First-principles data

When O vacancy with 2 added F atoms near the amorphous HfO₂/amorphous InGaZnO₄ interface (6.3 Å deep in a-InGaZnO₄, measured from interface 1) is calculated with HSE06 hybrid DFT (remark: one site in one model; includes a wider rearrangement of the stack; not checked against measurements), the interstitial-F binding energy (positive if bound) relative to 2 separate F_i 5.0 Å into amorphous InGaZnO₄, Fermi energy at the a-InGaZnO₄ CBM is 1.99 eV.